Calculated properties

formula & space group & system & functional & result \\
\hline
Y2Ag2Te3S & Cm & - & DFT (PBEsol) & electron band mass 0.68 m_e \\
InAlSe2 & Pnma & - & r2SCAN+rVV10 & reciprocal of the direction-averaged inverse hole effective mass 1.093 m_e \\
CsRb4F5 & C2/m & - & DFT (PBEsol) & bulk modulus K 28 GPa \\
BiInTe$_2$ & No. 160 & Tl$_{\mathrm{In}}$ center, 1 out of 7 & r2SCAN meta-GGA & substitution energy -0.34 eV \\
Fe$_3$MnSe$_4$ & No. 111 & P$_{\mathrm{Se}}$ center, 1 out of 16 & PBEsol+DMFT & largest long-lived d-shell local moment in the paramagnetic state 1.856 μ_B; maximum equal-time d-shell moment 2.530 μ_B \\
HfZr7N4 & P3m1 & - & DFT (PBEsol) & E$_{form}$ -1.32 eV/atom \\
Ca2YAg & P4mm & (110) surface, 5.2 Å film & HSE06 hybrid DFT & calculated VBM–CBM gap 0.00 eV \\
Au$_5$Sc & No. 189 & (10$\bar{1}$0) facet, 13.0 Å thin film & r2SCAN meta-GGA & work function Φ 4.71 eV \\